First-principles data

[HSE06 hybrid DFT] amorphous Nb28.57O71.43, H_i (remark: this method failed its lab check; a learned potential made the glass; the carrier often lies away from the defect): σ of ε(0/-1) − E_VBM over sites = 0.36 eV, σ of ε(+1/-1) − E_VBM over sites = 0.20 eV
[HSE06 hybrid DFT] amorphous Al42.86O42.86N14.29, Cu_i (remark: this method failed its lab check in oxides; a learned potential made the glass): σ of ε(+2/+1) − E_VBM over sites = 0.46 eV, σ of ε(+1/0) − E_VBM over sites = 0.68 eV, σ of ε(0/-1) − E_VBM over sites = 0.50 eV, σ of ε(+1/-1) − E_VBM over sites = 0.52 eV
[HSE06 hybrid DFT] amorphous Ti33.33O66.67, C_O (remark: this method failed its lab check; a learned potential made the glass): σ of ε(+2/+1) − E_VBM over sites = 0.31 eV, σ of ε(+2/0) − E_VBM over sites = 0.18 eV, σ of ε(+2/-2) − E_VBM over sites = 0.11 eV
[HSE06 hybrid DFT] amorphous Si42.86N57.14, Br_N (remark: this method failed its lab check in oxides; a learned potential made the glass; the carrier often lies away from the defect): σ of ε(+1/0) − E_VBM over sites = 0.66 eV
[HSE06 hybrid DFT] amorphous InGaZnO₄, Nb at the In position (Nb(In)) (remark: this method failed its lab check; a learned potential made the glass; only 2 of 6 sites gave a value): σ of ε(+2/0) − E_VBM over sites = 0.30 eV
[HSE06 hybrid DFT] amorphous Si36.36O45.45N18.18, H_N (remark: this method failed its lab check in oxides; a learned potential made the glass; HSE06 spreads holes too much in silica; the carrier often lies away from the defect): σ of ε(0/-1) − E_VBM over sites = 0.53 eV
[HSE06 hybrid DFT] amorphous Ge33.33O66.67, Zn_Ge (remark: this method failed its lab check; a learned potential made the glass): σ of ε(0/-1) − E_VBM over sites = 0.38 eV